Calculated properties

formula  space group  case  method  calculated band gap [eV]
IrTeF  P3m1  -  SCAN+rVV10  0.8
tetragonal Co2 Nb1 Si4 Ta1  P-4m2, tetragonal  fixed TaNbCo2Al4 cell  DFT (PBEsol)  0.0